| compound | case | theory | remark | isotropic component of the boron-11 hyperfine interaction [MHz] | A_dip(¹¹B) (A∥ = A_iso + 2A_dip) [MHz] | nuclear quadrupole coupling constant of ¹¹B [MHz] | spin-up minus spin-down electron count in the atom's Voronoi cell [electrons] |
|---|---|---|---|---|---|---|---|
| hexagonal BN | Si–O complex (Si(B)–O(N)), at the measured lattice, charge -1, spin 1/2, about C1 symmetry, nucleus: B with 3 N at 1.43 to 1.46 Å, 2.69 Å from the atom with the most spin | PBEsol on HSE06 geometries | this charge is never the stable one | 11.7 | 0.92 | 3.43 | 0.008 |